According to DFT-LDA, Zn2Al2S2Se3 in P-3m1 has a calculated band gap of 0.5 eV.